CH3 adsorbed on Ni-terminated δ-Ni2Si(100) (axes b < a < c) precovered with 5.7 Cl per nm² (1.05 nm² cell) was studied in RPBE//rev-vdW-DF2 (remark: the same calculation in rev-vdW-DF2 missed its lab check on clean surfaces), where its Ead (negative = bound) equals -1.54 eV and its shift in adsorption energy vs. the clean surface (positive if weaker) equals 0.10 eV.

Substitutional tin adjacent to substitutional gold in Si-I (charge 0, spin 1/2, about Cs symmetry, nucleus: Si with 4 Si at 2.36 to 2.37 Å, 3.82 Å from the atom with the most spin, mean of 2 alike) was studied in PBEsol on HSE06 geometries, where its net unpaired spin inside the atomic Voronoi polyhedron equals 0.018 electrons.

Within ωB97M-V/C-PCM//B3LYP-D4, aqueous W-O scission with H3PO4 as the etching species (WO2(OH)-OWO2OH cluster for WO3) (microsolvated by 3 extra waters, 1 mol/L etchant, metal binds the entering ligand first) (remark: this method missed its lab check; the change with temperature is unreliable; the metal has fewer neighbors than in many solids, so may react far more easily than its film; the metal may hold too few waters; ωB97M-V's barriers on metals are below measured ones; forms with a further bridge, which can be much lower, were left out) is found to have a log10 of the Eyring rate constant per bond (s⁻¹) at 80 °C and 1 M etchant of 2.0.

an O vacancy near the interface of ZrO2/SiO2 on Si(001) (4.7 Å into the amorphous ZrO2 from interface 3, the second interface of SiO2 with ZrO2, at a site bonded to 3 Zr) was studied in DFT-HSE06 (remark: one site in one model; the defect moves or rebonds away from this site), where its net spin magnetic moment in charge state +2 equals 0.00 μ_B and its d_min(Zr–Zr) across the vacancy, q = +2 equals 3.73 angstrom.

the elementary step CH3C* + * → CH3* + C* on Rh(100) was studied in harmonic transition-state theory on rev-vdW-DF2 (remark: this method missed its lab check on barriers), where its log10 kf(200 °C) in s⁻¹ equals 1.2, its log10 kf(300 °C) in s⁻¹ equals 3.3, its log10 kf(400 °C) in s⁻¹ equals 4.7 and its log10(k_rev/s⁻¹) at 300 °C, per site at unit coverages equals 4.0.

Within PW6B95-D3(BJ)//ωB97X-D3(BJ), WCl4F2 + HF → WCl3F3 + HCl (gas-phase protonolysis) (remark: the same calculation in ωB97M-V missed its lab check on transition metals' reaction enthalpies) is found to have a ΔrH(298 K) of -25.2 kJ/mol.

Within r2SCAN+rVV10//rev-vdW-DF2, RuO(EtCp) adsorbed on Ru(10-15) precovered with 11.8 O per nm² (in-plane cell area 1.35 nm²) (remark: the same calculation in rev-vdW-DF2 missed its lab check on clean surfaces; the layer rearranges into a higher form than its reference, and a lower one may exist; an adsorbate's ring lies on the surface, and has nearly left its metal; the search may have missed a lower arrangement of the layer; it binds differently on the clean surface) is found to have a shift in adsorption energy vs. the clean surface (positive if weaker) of 3.11 eV.

The reaction Si-O + H2 → Si-H + H-O of one molecule with one Si-O bond in MgSiO3 glass (at one 1.65 Å bond between the attacked Si (bonded to 4 O) and the leaving O (bonded to 1 Si and 2 Mg, at 93° and 113° to the bond), selected for its low transition state) was studied in PBE0-D3(BJ) on r2SCAN+rVV10 geometries (remark: the same calculation in r2SCAN+rVV10 missed its lab check on reaction energies; a learned potential made the glass; other bonds change too; the search is unsure in glasses with a metal), where its energy of reaction from the separated gas molecule and glass, negative when energetically favored equals 0.98 eV.